Calculated properties

HSE06-D3(BJ)//r2SCAN+rVV10 predicts that the etch step (*N)2(*NH)Si(OH) + H2O(g) → (*N)(*NH)Si(OH)2 + *NH (H2O breaking the Si-N back bond (to *N)) on a-Si$_{3}$N$_{4}$ surface model with 4.3 NH$_{2}$ sites and 4.3 NH sites per nm² (at the Si atom initially bonded to one O (1.64 Å) and three N (1.71, 1.79, 1.86 Å), 1.86 Å bond cleaved, 1.16 nm² surface cell) (remark: r2SCAN+rVV10 missed its lab check on barriers; a higher saddle may lie on the way; its edge-sharing tetrahedra may be unusually reactive; one patch of a glass that a learned potential made; one site of one small amorphous model; the surface is metastable, as it has a lower form) has a reaction barrier measured from the adsorbed initial state of 1.65 eV, a ΔE‡ measured from the separated reactants of 0.91 eV and an E$_{a}$ (reverse) of 2.76 eV.
HSE06 on r2SCAN geometries gives an O atom (bonded to 4 Zn; 3.55 Å from the defect) at interstitial H (charge -1; as a hydroxyl; nearest metals Zn at 2.4 Å, Zn at 2.4 Å, Zn at 2.4 Å, Ga at 2.6 Å and In at 2.7 Å) in non-crystalline In–Ga–Zn oxide with [In]:[Ga]:[Zn] = 5:1:6 (remark: such values missed their lab check; a learned potential made the glass; it may ionize in a larger cell; metals trap two of the electrons, and in HSE06 such forms are almost never as stable as charge +1; includes a lasting rearrangement of the glass) a C_Q(¹⁷O) of 0.53 MHz.
r2SCAN on r2SCAN+rVV10 geometries predicts that a C atom (bonded to 3 H and Si; one of 3 alike) of intact adsorbed SiMe3(OMe) on bare anatase TiO2(101) (coverage 0.86 per nm²) has a Bader effective charge of carbon in the ground state of -0.68 e, a Bader charge of C with the core hole (hole charge included) of -1.40 e, a screening electrons gained by the adsorbate with the core hole (Bader count, which overstates charge transfer) of 0.07 and a highest minus lowest initial-state C 1s core-level shift (CLS) among like atoms of 0.22 eV.
RPBE + harmonic transition-state theory on rescaled rev-vdW-DF2 geometries and vibrations predicts that diffusion of F toward the bulk at the Si/Ti-terminated Ti$_{5}$Si$_{3}$(0001) surface (from the most stable adsorbed state of F to its most stable absorbed state at depth ≤ 2.15 Å, at 2.1 atoms/nm²) (remark: not checked against measurements; not fully relaxed) has a log₁₀[k(200 °C)/s⁻¹] of -9.0, a log₁₀[k(300 °C)/s⁻¹] of -5.2 and a log₁₀[k(400 °C)/s⁻¹] of -2.6.
r2SCAN+rVV10 predicts that the clean Au(100) surface after uptake of 3.0 H atoms/nm² (surface area of 1.34 nm² per cell) (remark: from a provisional projection) has an ICOHP_avg,before of retained Au–Au back bonds for surface Au that ends up bonded to 1 added H of -0.71 eV and a mean ICOHP of the intact Au–Au back bonds after modification, for surface Au bonded to 1 added H of -0.64 eV.
rev-vdW-DF2 predicts that the band of the bend of CH bonded to two C and Ru (mixed with the wag of CH2 bonded to two C; the 3rd highest in wavenumber of 7 such; one mode per cell) at the reacting site after the step Ru(chd)(CO)3 → Ru(chd)(CO)2* + CO (chd = 1,3-cyclohexadiene) on hydroxylated α-Al2O3(0001), with 15.3 bridging OH per nm² (1.4 nm² cell) (remark: not checked against measurements; the product may have lower forms) has an IR intensity per cell with the field normal to the surface of 0.7 km/mol.
RPBE predicts that an N dangling bond (backed by three Si) near the interface of Si3N4 on Si(111) (5.2 Å into the amorphous Si3N4 from interface 1, total charge 0, reaction: N-H + H′2 → N-H′ + HH′) (remark: one path at one site in one model; not checked against measurements) has an initial-state energy E$_{IS}$ referenced to the isolated neutral passivated dangling bond and H$_{2}$(g) of 0.99 eV, a transition-state energy relative to the isolated neutral passivated site and gas-phase H$_{2}$ of 2.45 eV and a final-state energy E$_{FS}$ measured from the neutral passivated site and gas-phase H$_{2}$ at infinite separation of 0.99 eV.
CCSD(T) with measured sublimation enthalpies and rev-vdW-DF2's formation energy of the solid gives the reaction Ru(acac)2(CO)2(g) + 4 Al(CH3)2Cl(g) + 2 H2(g) → RuAl2(s) + 2 Al(CH3)Cl2(g) + CH3CCC(CH3)O(g) + CH3CHO(g) + CH3CCH(g) + 2 CO(g) + 6 CH3(g) + 2 H2O(g) (acac: acetylacetonate) an enthalpy change of the reaction at 298 K of 12.92 eV.
rev-vdW-DF2 predicts that the band of the C-C stretch of CH3 bonded to C (mixed with the rock of CH3 bonded to C; the 2nd highest in wavenumber of 3 such; one mode per cell) at the reacting site after the step SiH3(NiPr2) → SiH3* + NiPr2* on clean Mo(110) surface (in-plane cell area of 1.1 nm²) (remark: such values missed their lab check in r2SCAN+rVV10; the product may have lower forms) has a harmonic frequency of 812 cm⁻¹.
binary-encounter-Bethe (BEB) theory on G0W0 levels//ωB97X-D3(BJ) predicts that gaseous ZnEtPh (name: ethyl(phenyl)zinc) (remark: this method missed its lab check) has a peak total electron-impact ionisation cross-section of 23.4 Å².
DD-PBE0 on HSE06 geometries predicts that a titanium substitutional on zirconium in monoclinic ZrO$_{2}$ (charge -1, spin 1/2, about C1 symmetry, nucleus: Zr with 7 O at 2.08 to 2.27 Å, 3.45 Å from the atom with the most spin) has a spin-up minus spin-down electron count in the atom's Voronoi cell of 0.003 electrons.
r2SCAN+rVV10 predicts that the reaction SiH3(NiPr2) → SiH3* + NiPr2* (dissociative adsorption) on bare wurtzite ZnO(10-10) (1.34 nm² cell) (remark: charge probably enters the slab's conduction band, so it's sensitive to the k-mesh and method; other bonds change too; the path was followed in a higher electronic state) has a ZPE contribution to the overall reaction energy, from the separated reactants to the product of -0.04 eV.
DD-PBE0 on HSE06 geometries predicts that the nitrogen-nitrogen pair ($\mathrm{N_{O}}$–$\mathrm{N_{O}}$) in zircon (ZrSiO$_{4}$) (charge -1, spin 1/2, about C1 symmetry, nucleus: Zr with 7 O at 2.12 to 2.35 Å and 1 N at 2.19 Å, 4.77 Å from the atom with the most spin) (remark: this charge is never the stable one; the isotropic part lacks core polarization) has a b(⁹¹Zr) (axial hf coupling, A∥ = a + 2b) of -1.98 MHz.
r²SCAN gives the 15 O atoms (those within 4 Å of the defect) at an O vacancy holding one H (charge -1; as H on metal; the missing O was bonded to 1 In, 1 Ga and 1 Zn; nearest metals Zn at 1.7 Å, Ga at 1.7 Å, In at 2.3 Å, In at 2.8 Å and Zn at 3.2 Å) in non-crystalline In–Ga–Zn oxide with [In]:[Ga]:[Zn] = 2:1:3 (remark: not checked against measurements; a learned potential made the glass; it may ionize in a larger cell; metals trap two of the electrons, and in HSE06 such forms are almost never as stable as charge +1; without the cell's charged background, about 0.2 eV higher per unit of positive charge) an average initial-state O 1s core-level binding energy shift relative to the same atoms in the defect-free structure of -0.15 eV.
DD-PBE0 on HSE06 geometries predicts that the hafnium-hafnium pair ($\mathrm{Hf_{Si}}$–$\mathrm{Hf_{Si}}$) in alpha-quartz SiO$_{2}$ in P3$_{2}$21, #154 (charge -1, spin 1/2, about C1 symmetry, nucleus: O with 1 Si at 1.58 Å and 1 Hf at 1.95 Å, 3.7 Å from the atom with the most spin) has a ¹⁷O isotropic hyperfine coupling constant of -27.6 MHz, a ¹⁷O anisotropic hfi parameter (A∥ − a)/2 of -3.14 MHz, a ¹⁷O C$_{Q}$ of -3.09 MHz and a spin-up minus spin-down electron count in the atom's Voronoi cell of 0.070 electrons.
r2SCAN+rVV10 gives I on As's site in Al4Sb3As in P-43m (an ordered alloy) a minimum I–Al interatomic distance in charge state +1 of 2.85 Å, a distance of the I atom from the lattice site, charge +1 of 0.03 Å, a minimum I–Al interatomic distance in charge state 0 of 2.84 Å and a distance of the I atom from the lattice site, charge 0 of 0.05 Å.
optB88-vdW//rev-vdW-DF2 gives *PH$_{3}$ → *PH$_{2}$ + *H on Ni$_{2}$Al$_{3}$(10-11) (Al-terminated) (remark: the same calculation in rev-vdW-DF2 missed its lab check) an activation energy from the adsorbed reactant of 0.36 eV and a transition-state energy referenced to the vapour-phase reactant of -0.38 eV.
HSE predicts that an O atom (bonded to 3 Al at 1.81 to 1.95 Å; 2.6 Å from the defect's centre; 3.1 Å into the amorphous Al2O3 from the interface at the Ga face (0001) of GaN) at an O vacancy (charge 0; 1.1 Å into the amorphous Al2O3 from the interface at the Ga face (0001) of GaN) in a stack of Al2O3 on GaN(0001) (remark: one small model of the interface; the glass has partly ordered) has an IAO atomic charge of oxygen in the electronic ground state of -0.88 e.
r2SCAN on HSE06 geometries predicts that the tantalum-vacancy pair ($\mathrm{Ta_{Sn}}$–$\mathrm{V_{Sn}}$) in rutile SnO$_{2}$ in P4$_{2}$/mnm, #136 (charge -2, spin 1/2, about C1 symmetry, nucleus: Sn with 6 O at 1.93 to 2.12 Å, 2.1 Å from the atom with the most spin) has a spin-up minus spin-down electron count in the atom's Voronoi cell of -0.006 electrons.
DD-r2SCAN predicts that a rhenium substitutional on aluminum in wurtzite AlN (net spin moment: 1 μB for charge +1, 0 μB for charge 0) (remark: such values missed their lab check) has a full width at half maximum of the emission band at 0 K for electron capture at charge +1 of 0.47 eV and a spectral width of the emission at T = 0 K (h⁺ capture, initial q = 0) of 0.48 eV.
r2SCAN on HSE06 geometries predicts that the fluorine-hafnium pair ($\mathrm{F_{O}}$–$\mathrm{Hf_{Y}}$) in bixbyite Y$_{2}$O$_{3}$ (charge -1, spin 1/2, on the Y site with 6 O at a mean 2.28 Å, about C1 symmetry, nucleus: F with 3 Y at 2.26 to 2.38 Å, part of the defect, 2.32 Å from the atom with the most spin) (remark: in a test radical the isotropic part was over 25% off the all-electron value) has a ¹⁹F isotropic hfc constant of 12.2 MHz and an anisotropic hf coupling A$_{aniso}$ of ¹⁹F (A∥ = A$_{iso}$ + 2A_aniso) of 2.57 MHz.
r²SCAN gives diamond (Fd-3m) with Ga on 0.781% of the C sites (1.4×10²¹ cm⁻³) (periodic array of neutral dopants, at the undoped r2SCAN lattice) an average linear lattice strain if the cell were allowed to relax of 0.506 % and a lattice strain Δa/a$_{0}$ normalised by the number of dopant atoms per unit volume of 3.65 Å³.
ωB97X-D3(BJ) predicts that the transition state of the gas-phase protolysis ScCp2Cl + HCOOH → Sc(HCOO)Cp2 + HCl (on the singlet potential energy surface) has an incipient H–Cl bond distance of 1.34 Å and a H–Cl Mayer bond order (forming bond) of 0.81.
r²SCAN gives ZnO (P63mc) with B on 1.39% of the Zn sites (5.9×10²⁰ cm⁻³) (periodic array of neutral dopants, at the undoped r2SCAN lattice) (remark: not checked against measurements) an average linear lattice strain if the cell were allowed to relax of -0.252 %, a c-axis strain ε$_{c}$ for an unconstrained cell of -0.207 %, a strain normal to the c axis if the cell were allowed to relax of -0.274 %, a lattice strain Δa/a$_{0}$ normalised by the number of dopant atoms per unit volume of -4.28 Å³ and a calculated bandgap variation arising from impurity-induced lattice strain alone of 0.010 eV.
r²SCAN predicts that orthorhombic antipolar Hf$_{0.5}$Zr$_{0.5}$O$_{2}$ (space group No. 61, Pbca) containing gadolinium on 6.25% of its cation sites and charge-balancing oxygen vacancies on 1.56% of its O sites (in-plane lattice fixed to the polar phase's (001) plane at +2% biaxial strain, most stable orientation of this phase, one Hf$_{15}$Zr$_{15}$Gd$_{2}$O$_{63}$ special quasirandom structure) (remark: not checked against measurements) has a shortest pseudocubic lattice parameter of 4.972 Å, an intermediate pseudocubic lattice parameter of 5.172 Å and a longest pseudocubic lattice parameter of 5.390 Å.
rev-vdW-DF2 predicts that the band of the symmetric C-H stretch of CH3 bonded to three Ru (one mode per cell) at the reacting site after the step NMe2* → NMe* + CH3* (earlier: NMe2 is adsorbed alone) on clean Ru(0001) surface (in-plane cell area of 1.0 nm²) (remark: the product may have lower forms) has a mean length of the bonds involved in the stretch of 1.126 Å.
HSE gives a tin substitutional on selenium in ordered GeSe$_{0.75}$S$_{0.25}$ in P-1, #2 (ordered-alloy cell, site 2i, Ge coordination number 3, mean interatomic distance to these Ge atoms 2.57 Å) a minimum Sn–Ge interatomic distance in charge state -1 of 2.69 Å, a distance of the Sn atom from the lattice site, charge -1 of 0.13 Å, a minimum Sn–Ge interatomic distance in charge state -2 of 2.67 Å and a distance of the Sn atom from the lattice site, charge -2 of 0.07 Å.
r2SCAN with a full core hole gives an O atom (neighbours Ga at 1.83 Å (which has 4 O), Ga at 1.86 Å (5 O), Zn at 2.24 Å (4 O)) in amorphous In-Ga-Zn oxide (In:Ga:Zn = 2:3:1) (defect-free, quenched sample 2, 1 eV broadening, energy scale calibrated to ZnO's measured peak) (remark: not checked against measurements; a learned potential made the glass) a maximum cross-section σ$_{max}$ of the 1st of 2 O K-edge absorption peaks of 1.11 Mb and a maximum cross-section σ$_{max}$ of O K-edge absorption peak 2 of 2 of 1.03 Mb.
HSE06 on r2SCAN geometries gives a Ga atom (bonded to 5 O; 3.60 Å from the defect) at interstitial H (charge +1; as a hydroxyl; nearest metals Ga at 2.3 Å, Ga at 2.6 Å, Ga at 2.7 Å, Ga at 2.7 Å and Ga at 2.9 Å) in amorphous Ga$_{2}$O$_{3}$ (remark: such values missed their lab check; a learned potential made the glass) a ⁷¹Ga quadrupole coupling C_Q (eQV_zz/h) of 17.7 MHz.
LAK ΔSCF on r2SCAN geometries predicts that an O atom (neighbours In at 2.10 Å (which has 6 O), In at 2.14 Å (5 O), In at 2.15 Å (6 O); 2.86 Å from the defect) at interstitial H (charge -1; as H on metal; nearest metals Zn at 1.6 Å, In at 1.9 Å, Zn at 2.2 Å, In at 3.2 Å and In at 3.2 Å) in amorphous In-Zn oxide (In:Zn = 1:1) (remark: not checked against measurements; a learned potential made the glass; usually not the lowest form at this charge; without the cell's charged background, about 0.2 eV higher per unit of positive charge) has an O 1s chemical shift in binding energy, referenced to the average of all O sites in the defect-free film of -0.34 eV.
TASK gives interstitial H near the interface of SiO2 on Si0.5Ge0.5(001) strained to Si (1.1 Å into the amorphous SiO2 from interface 2, bonded to 1 O at charge +1, bonded to 1 Si at charge -1) (remark: one site in one model; its rebonding leaves an atom further out short of a bond; the same calculation in HSE06 missed its lab check) a spacing of the (q/q−1) and (q+1/q) charge transition levels, U_eff = ε(q/q−1) − ε(q+1/q), at q = 0 of 0.59 eV.
r²SCAN gives interstitial H near the interface of SiO$_{2}$ with Al$_{0.25}$Ga$_{0.75}$N of either polarity (3.6 Å into the amorphous SiO2 from interface 1, the metal face, (0001), of Al0.25Ga0.75N against SiO2, bonded to 1 O at charge +1, bonded to 1 Si at charge -1, Fermi level at the VBM of Al0.25Ga0.75N, against H2 molecules) (remark: one site in one model; its depth differs with its charge; not checked against measurements) a ΔE$_{f}$, charge state +1 of -1.63 eV.